Computed values

Q: What does DFT-r2SCAN give for NbCrFe in Imma, No. 74?
A: The mean Bader basin volume (Nb) is 15.0 Å³, the mean Bader basin volume (Cr) is 12.6 Å³ and the mean Bader basin volume (Fe) is 13.5 Å³.

Q: What does r2SCAN+rVV10 give for Tl₃IClF in P2₁/m, No. 11?
A: The mean Bader basin volume (Tl) is 29.2 Å³, the mean Bader basin volume (I) is 47.1 Å³, the mean Bader basin volume (Cl) is 30.2 Å³ and the mean Bader basin volume (F) is 14.5 Å³.

Task: estimate the DFT-r2SCAN result for Tl₈HfMo₆O₂₄ in C2/m, No. 12.
Answer: mean Bader basin volume (Tl) 28.3 Å³, mean Bader basin volume (Hf) 10.1 Å³, mean Bader basin volume (Mo) 11.1 Å³ and mean Bader basin volume (O) 16.7 Å³

Q: What does DFT-r2SCAN give for La₃Co₄Ga₂ in C2/m, No. 12?
A: The mean Bader basin volume (La) is 24.0 Å³, the mean Bader basin volume (Co) is 17.2 Å³ and the mean Bader basin volume (Ga) is 20.1 Å³.

Q: What does DFT-r2SCAN give for ScMnRh₂ in P4/mmm, No. 123?
A: The mean Bader basin volume (Sc) is 9.8 Å³, the mean Bader basin volume (Mn) is 11.2 Å³ and the mean Bader basin volume (Rh) is 20.1 Å³.

Q: What does DFT-r2SCAN give for PtAu₂ in P3̄m1, No. 164?
A: The mean Bader basin volume (Pt) is 16.8 Å³ and the mean Bader basin volume (Au) is 16.6 Å³.

Q: What does r2SCAN+rVV10 give for C7H4FeN3O2S2 in P-1?
A: The mean Bader basin volume (Fe) is 11.2 Å³, the mean Bader basin volume (C) is 10.1 Å³, the mean Bader basin volume (O) is 17.2 Å³, the mean Bader basin volume (N) is 12.9 Å³, the mean Bader basin volume (H) is 6.4 Å³ and the mean Bader basin volume (S) is 26.7 Å³.

Task: estimate the DFT-r2SCAN result for HfRuSi in Ima2, No. 46.
Answer: mean Bader basin volume (Hf) 12.8 Å³, mean Bader basin volume (Ru) 18.2 Å³ and mean Bader basin volume (Si) 15.4 Å³

Task: estimate the DFT-r2SCAN result for Sr₂CuF₈ in C2/m, No. 12.
Answer: mean Bader basin volume (Sr) 16.0 Å³, mean Bader basin volume (Cu) 7.5 Å³ and mean Bader basin volume (F) 12.5 Å³

Q: What does r2SCAN+rVV10 give for KNaAg2Se2 in P-3m1?
A: The mean Bader basin volume (K) is 20.6 Å³, the mean Bader basin volume (Na) is 9.0 Å³, the mean Bader basin volume (Ag) is 23.8 Å³ and the mean Bader basin volume (Se) is 32.6 Å³.

Task: estimate the r2SCAN+rVV10 result for Ra₂H₂S in P3̄m1, No. 164.
Answer: mean Bader basin volume (Ra) 33.4 Å³, mean Bader basin volume (H) 16.8 Å³ and mean Bader basin volume (S) 37.8 Å³

Q: What does r2SCAN+rVV10 give for Ho₂Sb₅ in P2₁/m, No. 11?
A: The mean Bader basin volume (Ho) is 17.3 Å³ and the mean Bader basin volume (Sb) is 31.9 Å³.

Q: What does DFT-r2SCAN give for HfNb4S8 in P63/mmc?
A: The mean Bader basin volume (Hf) is 12.5 Å³, the mean Bader basin volume (Nb) is 13.4 Å³ and the mean Bader basin volume (S) is 22.7 Å³.

Q: What does DFT-r2SCAN give for MgPtZn in Amm2, No. 38?
A: The mean Bader basin volume (Mg) is 5.3 Å³, the mean Bader basin volume (Pt) is 25.6 Å³ and the mean Bader basin volume (Zn) is 14.7 Å³.

Task: estimate the DFT-r2SCAN result for Zr5Rh4Pd in P4/mmm.
Answer: mean Bader basin volume (Zr) 13.8 Å³, mean Bader basin volume (Rh) 21.8 Å³ and mean Bader basin volume (Pd) 22.4 Å³

Q: What does r2SCAN+rVV10 give for Y5Fe2Te2 in Cmcm?
A: The mean Bader basin volume (Y) is 19.6 Å³, the mean Bader basin volume (Fe) is 25.6 Å³ and the mean Bader basin volume (Te) is 39.5 Å³.

Q: What does DFT-r2SCAN give for Na4Ga2S5 in P21/c?
A: The mean Bader basin volume (Na) is 9.8 Å³, the mean Bader basin volume (Ga) is 12.4 Å³ and the mean Bader basin volume (S) is 35.5 Å³.

Task: estimate the r2SCAN+rVV10 result for GaCr4Te8 in F-43m.
Answer: mean Bader basin volume (Ga) 18.5 Å³, mean Bader basin volume (Cr) 12.2 Å³ and mean Bader basin volume (Te) 35.7 Å³

Task: estimate the r2SCAN+rVV10 result for Sr(OH)₂·H₂O in Pmc2₁, No. 26.
Answer: mean Bader basin volume (Sr) 16.7 Å³, mean Bader basin volume (O) 16.2 Å³ and mean Bader basin volume (H) 2.0 Å³

Task: estimate the DFT-r2SCAN result for Ca₆AgGa₂ in P4₂/mnm, No. 136.
Answer: mean Bader basin volume (Ca) 18.2 Å³, mean Bader basin volume (Ag) 36.1 Å³ and mean Bader basin volume (Ga) 59.6 Å³

Q: What does DFT-r2SCAN give for TaRuRhGa in I4̄m2, No. 119?
A: The mean Bader basin volume (Ta) is 12.7 Å³, the mean Bader basin volume (Ru) is 17.1 Å³, the mean Bader basin volume (Rh) is 16.9 Å³ and the mean Bader basin volume (Ga) is 12.1 Å³.

Q: What does r2SCAN+rVV10 give for CuPtS₄ in C2/c, No. 15?
A: The mean Bader basin volume (Cu) is 13.7 Å³, the mean Bader basin volume (Pt) is 23.9 Å³ and the mean Bader basin volume (S) is 22.1 Å³.

Task: estimate the DFT-r2SCAN result for SmCoSi in P4/nmm.
Answer: mean Bader basin volume (Sm) 20.7 Å³, mean Bader basin volume (Co) 13.5 Å³ and mean Bader basin volume (Si) 20.8 Å³

Q: What does DFT-r2SCAN give for Y3Rh3Ga8 in Immm?
A: The mean Bader basin volume (Y) is 15.5 Å³, the mean Bader basin volume (Rh) is 19.8 Å³ and the mean Bader basin volume (Ga) is 18.0 Å³.

Task: estimate the DFT-r2SCAN result for YNi₆Ga₆ in Immm, No. 71.
Answer: mean Bader basin volume (Y) 14.0 Å³, mean Bader basin volume (Ni) 12.7 Å³ and mean Bader basin volume (Ga) 14.0 Å³

Q: What does DFT-r2SCAN give for MoCr in Pm3̄m, No. 221?
A: The mean Bader basin volume (Mo) is 16.0 Å³ and the mean Bader basin volume (Cr) is 11.4 Å³.

Q: What does r2SCAN+U give for CaNi₂(PO₄)₂ in R3̄, No. 148?
A: The mean Bader basin volume (Ca) is 13.1 Å³, the mean Bader basin volume (Ni) is 8.2 Å³, the mean Bader basin volume (P) is 2.8 Å³ and the mean Bader basin volume (O) is 12.9 Å³.

Task: estimate the r2SCAN+rVV10 result for K₂ReS₄ in P2₁/m, No. 11.
Answer: mean Bader basin volume (K) 20.9 Å³, mean Bader basin volume (Re) 16.6 Å³ and mean Bader basin volume (S) 32.5 Å³

Q: What does DFT-r2SCAN give for MgAg₂Ga₆ in P6/mmm, No. 191?
A: The mean Bader basin volume (Mg) is 6.7 Å³, the mean Bader basin volume (Ag) is 18.5 Å³ and the mean Bader basin volume (Ga) is 19.4 Å³.

Q: What does DFT-r2SCAN give for sodium yttrium diphosphate (NaYP₂O₇) in P2₁, No. 4?
A: The mean Bader basin volume (Na) is 8.9 Å³, the mean Bader basin volume (Y) is 12.8 Å³, the mean Bader basin volume (P) is 2.8 Å³ and the mean Bader basin volume (O) is 17.1 Å³.

Q: What does DFT-r2SCAN give for LaCu₂Au₄ in I4/mmm, No. 139?
A: The mean Bader basin volume (La) is 19.4 Å³, the mean Bader basin volume (Cu) is 13.0 Å³ and the mean Bader basin volume (Au) is 21.0 Å³.

Q: What does DFT-r2SCAN give for Sr₂InNbO₆ in C2/m, No. 12?
A: The mean Bader basin volume (Sr) is 16.4 Å³, the mean Bader basin volume (In) is 11.1 Å³, the mean Bader basin volume (Nb) is 8.7 Å³ and the mean Bader basin volume (O) is 13.7 Å³.